At the optPBE-vdW level, MgNbGa2 (No. 123) shows a near-Fermi-level density of states (DOS, window half-width ≈ 0.4 eV) of 0.554 states/eV per atom. At the HSE12 level, YPtAu2 (No. 119) shows a near-Fermi-level density of states (DOS, window half-width ≈ 0.4 eV) of 0.240 states/eV per atom. At the HSE06+D3(BJ) level, Fe_{Ta} in TaMoS4 (No. 160) (site fraction 1/4) shows a near-Fermi-level density of states (DOS, window half-width ≈ 0.4 eV) of 0.124 states/eV per atom. According to r2SCAN, Te_{S} (4-fold site) in Zr5S8 (No. 166) (site fraction 1/32) (remark: doubtful: the cells may differ in a second way, such as a distortion that only some of them made, so their differences needn't come from the stated change) has a near-Fermi-level density of states (DOS, window half-width ≈ 0.4 eV) of 0.387 states/eV per atom. According to r2SCAN+D3(BJ), V_{Zn}⁰ in ZrPd6Zn (No. 123) (cell size N_atoms = 32) has a near-Fermi-level density of states (DOS, window half-width ≈ 0.4 eV) of 0.648 states/eV per atom. At the SCAN level, Hf2IrAl8 (No. 123) shows a near-Fermi-level density of states (DOS, window half-width ≈ 0.4 eV) of 0.357 states/eV per atom. According to rVV10, Ta2Mo2Se7Te (No. 6) has a near-Fermi-level density of states (DOS, window half-width ≈ 0.4 eV) of 0.614 states/eV per atom. At the HSE06 level, Fe3Al (Fm-3m) shows a near-Fermi-level density of states (DOS, window half-width ≈ 0.4 eV) of 0.499 states/eV per atom, a spin polarization around the Fermi energy of -54.30 % and a maximum atom-resolved spin moment of 3.101 μ_B. Measurements on Fe3Al (Fm-3m) find an ordered moment of 1.46 μB (D03, for Fe, 298 K, A site, neutron diffraction). At the HSE06 level, Al_{Zn} (14-fold site) in PdNiZn5 (No. 123) (site fraction 1/20) shows a near-Fermi-level density of states (DOS, window half-width ≈ 0.4 eV) of 0.300 states/eV per atom. According to TM, O_{i}⁰ in CaIrCoSi2 (No. 119) (cell size N_atoms = 25) has a near-Fermi-level density of states (DOS, window half-width ≈ 0.4 eV) of 0.378 states/eV per atom. At the HLE17 level, V_{O}⁰ (next to 2 Ru and 1 W) in NbWRu2O8 (No. 47) (cell size N_atoms = 36) shows a near-Fermi-level density of states (DOS, window half-width ≈ 0.4 eV) of 0.581 states/eV per atom. According to PBEsol, Hf_{Ta} in TaW5Mo3 (No. 2) (site fraction 1/4) has a near-Fermi-level density of states (DOS, window half-width ≈ 0.4 eV) of 0.449 states/eV per atom.